At the DFT-r2SCAN level, hexagonal CdS [P6_3mc] (wurtzite, uniaxial tension along [2-1-10], all other stress components relaxed) shows a d(Cd–S) of the most stretched bond at tensile strain ε = 19.5% of 2.663 angstrom, a d(Cd–S) of the most stretched bond at tensile strain ε = 20% of 2.666 angstrom, a d(Cd–S) of the most stretched bond at tensile strain ε = 20.6% of 2.669 angstrom and a d(Cd–S) of the most stretched bond at tensile strain ε = 21.2% of 2.668 angstrom.
At the r²SCAN+rVV10 level, an individual Ni adatom on Al(111) at +1.5% (tensile) in-plane biaxial strain shows a shortest distance to an Al atom at the most stable adsorption site of 2.22 angstrom, an adsorption height at the most stable site, measured from the clean surface's topmost atom of 1.32 angstrom, a net Bader charge at the lowest-energy adsorption site of -1.95 e, an adatom local spin magnetic moment, magnitude, by Hirshfeld analysis at the energetically most favorable site of 0.00 Bohr magnetons and a hcp-site energy referenced to the fcc site of -0.032 eV.